In-Ga-Zn oxide (amorphous, 1:1:4 metal atomic ratio), O atom (bonded to 1 Ga and 3 Zn; 2.92 Å from the defect) at an O vacancy (charge 0; the missing O was bonded to 2 Ga and 1 Zn; nearest metals Ga at 1.4 Å, Ga at 1.6 Å, Zn at 1.7 Å, Ga at 3.1 Å and Ga at 3.5 Å) | r²SCAN (remark: not checked against measurements; a learned potential made the glass; with the core hole its sign may differ) | O 1s binding energy shift without final-state effects, relative to the O average in the defect-free film 0.29 eV | defect-induced initial-state shift in the O 1s binding energy of the same atom 0.00 eV